Computed values

Formula & Case & Theory & Remark & Result \\
\hline
vacant O site near the interface of SiO$_{2}$ on 4H-SiC (0001) and (000-1) & 3.1 Å into the amorphous SiO2 from interface 1, the Si face, (0001), of 4H-SiC against SiO2, total charge 0, reaction: Si-Si + HF → Si-F + H-Si & HSE06 + transition-state theory with a kT/h prefactor & one path at one site in one model; not checked against measurements & log10 of the zero-point-corrected forward rate per second (at 125 °C) 5.8; log10 of the zero-point-corrected forward rate per second (at 400 °C) 8.9; log10 of the zero-point-corrected reverse rate per second (at 125 °C) -16.9; log10 of the zero-point-corrected reverse rate per second (at 400 °C) -4.5 \\
a-InZnO (In:Zn = 1:5) & O atom (bonded to 3 In and 2 Zn; to 3 In and 1 Zn without the defect; 3.14 Å from the defect) at an O vacancy holding one H (charge +1; as H on metal; the missing O was bonded to 1 In and 3 Zn; nearest metals In at 2.0 Å, Zn at 2.1 Å, Zn at 2.3 Å, Zn at 3.1 Å and Zn at 3.2 Å) & HSE06 on r²SCAN geometries & such values missed their lab check; a learned potential made the glass & quadrupole coupling C_Q of ¹⁷O -1.76 MHz \\
amorphous indium gallium zinc oxide with an atomic ratio of In:Ga:Zn = 2:1:2 & O atom (neighbours Ga at 1.84 Å (which has 4 O), Zn at 1.97 Å (3 O), In at 2.08 Å (4 O); 2.7 Å from the defect) at an O vacancy holding one H (charge +1; as H on metal; the missing O was bonded to 2 In and 1 Zn; nearest metals In at 2.0 Å, Zn at 2.1 Å, In at 2.1 Å, Zn at 2.9 Å and Ga at 3.6 Å) & HSE06 on r²SCAN geometries & such values missed their lab check; a learned potential made the glass & quadrupole coupling C_Q of ¹⁷O 5.44 MHz; field-gradient asymmetry η 0.67 \\
reactant complex of the gas-phase oxygen transfer Ir(EtCp)(CO) + N2O → IrO(EtCp)(CO) + N2 & on the triplet surface & ωB97X-D3(BJ) & - & N-O distance (bond that the reaction breaks) 1.23 Å; N-O Mayer bond order (bond that the reaction breaks) 1.55; Ir-O distance (bond that the reaction forms) 3.36 Å; Ir-O Mayer bond order (bond that the reaction forms) 0.07 \\
amorphous In2O3 & O atom (bonded to 4 In; 3.44 Å from the defect) at interstitial H (charge -1; as a hydroxyl; nearest metals In at 2.6 Å, In at 2.7 Å, In at 2.8 Å, In at 2.8 Å and In at 2.9 Å) & HSE06 on r²SCAN geometries & such values missed their lab check; a learned potential made the glass; metals trap two of the electrons, and in HSE06 such forms are almost never as stable as charge +1; includes a lasting rearrangement of the glass & quadrupole coupling C_Q of ¹⁷O -3.61 MHz \\
WO$_{2}$(OH)–OWO$_{2}$OH + H$_{3}$O⁺(aq) (W–O acid hydrolysis, WO$_{3}$ cluster model) & 4 additional explicit water molecules, 1 M etchant, hydrolysis & r²SCAN-D4/SMD//B3LYP-D4 & this method missed its lab check; the vibrations don't confirm a saddle; includes the metal's uptake of water; the metal may hold too few waters; forms with a further bridge, which can be much lower, were left out & Gibbs energy of the transition state relative to the separated reactants (W-O breaks, 25 °C) 9.4 kJ/mol \\
Cu substituting for Si at the (111)[1$\bar{1}$0] Σ3 symmetric tilt grain boundary in fluorite-type NiSi$_{2}$ & Si-site substitution at the site of greatest compression, GB area per solute 0.88 nm² & DFT (r2SCAN) & not checked against measurements & segregation energy from a substitutional site in bulk NiSi2 (negative if bound) 1.57 eV \\
free-standing wz-ZnO(0001) (bulk space group P6_3mc, thickness of 10 cation layers) & 2×2 lateral cell of 36 Å², positive face decorated with OH⁻ and negative face with H⁺, 2 per face per cell & one-shot HSE06 on r²SCAN+rVV10 orbitals and geometries & not checked against measurements; sensitive to the arrangement of H; the k-mesh can miss a band edge & electron affinity (from the bulk band edge, polarization's positive face) 3.03 eV; electron affinity (from the bulk band edge, polarization's negative face) 3.10 eV \\